DFT results

Compound & Space group & System & Theory & Result \\
\hline
titanium monosilicide (TiSi) & Pnma & Be$_{Ti}$ defect & DFT (r2SCAN) & q$_{Bader}$(Be) 1.40 e; atomic magnetic moment of beryllium 0 Bohr magnetons; V$_{rel}$ 0.4 Å³; d$_{min}$(Be-Si) 2.24 angstrom; d$_{min}$(Be-Ti) 2.52 angstrom \\
gallium(III) antimonide (GaSb) & F$\bar{4}$3m & substitutional Be solute on the Ga site at a coherent (111) twin boundary, rotation twin, q = -1 & DFT (r2SCAN) & Q$_{Bader}$(Be), site nearest the fault plane 1.47 e; nearest-neighbour distance of Be at the site closest to the fault plane 2.483 angstrom; QTAIM charge of Be at a site remote from the fault 1.47 e; nearest-neighbor distance of Be far from the fault 2.483 angstrom \\
wolfram (W) & Pm$\bar{3}$n & interstitial Be (Be$_{i}$) diffusion & DFT (r2SCAN) & Bader charge on Be at the saddle point 1.31 e; magnetic moment of Be at the transition state 0 Bohr magnetons; saddle-point relaxation volume 10.2 Å³; shortest Be–W separation in the transition-state geometry 2.00 angstrom \\
platinum dialuminide (PtAl$_2$) & Fm$\bar{3}$m & Be$_{Al}$ defect & DFT (r2SCAN) & q$_{Bader}$(Be) 1.50 e; atomic magnetic moment of beryllium 0 Bohr magnetons; V$_{rel}$ -5.6 Å³; d$_{min}$(Be-Pt) 2.50 angstrom; d$_{min}$(Be-Al) 2.92 angstrom \\
titanium disilicide (TiSi$_2$) & Fddd & vacancy-mediated migration of Be, substitutional on the Si site, paired with V_Si, lattice parameters a < b < c & DFT (r2SCAN) & Bader charge on Be at the saddle point 0.83 e; magnetic moment of Be at the transition state 0 Bohr magnetons; saddle-point relaxation volume 0.3 Å³; shortest Be–Ti separation in the transition-state geometry 2.48 angstrom; shortest Be–Si separation in the transition-state geometry 2.50 angstrom \\
elemental tantalum (Ta) & Im$\bar{3}$m & Be$_{Ta}$ defect & DFT (r2SCAN) & q$_{Bader}$(Be) 0.06 e; atomic magnetic moment of beryllium 0 Bohr magnetons; V$_{rel}$ -6.6 Å³; d$_{min}$(Be-Ta) 2.81 angstrom \\
RuTi & Pm$\bar{3}$m & vacancy-mediated migration of Be, replacing titanium, with a titanium-site vacancy as its partner & DFT (r2SCAN) & QTAIM charge of Be in the ground-state configuration 1.29 e; magnetic moment of the beryllium atom in the minimum-energy configuration 0 Bohr magnetons; relaxation volume in the lowest-energy state -12.2 Å³; shortest Be-Ru distance in the lowest-energy state 2.64 angstrom; shortest Be-Ti distance in the lowest-energy state 2.97 angstrom \\
niobium trialuminide (NbAl$_3$) & I4/mmm & Be$_{Al}$ defect, most favorable crystallographically distinct site & DFT (r2SCAN) & q$_{Bader}$(Be) 0.29 e; atomic magnetic moment of beryllium 0 Bohr magnetons; V$_{rel}$ -4.6 Å³; d$_{min}$(Be-Nb) 2.68 angstrom; d$_{min}$(Be-Al) 2.83 angstrom \\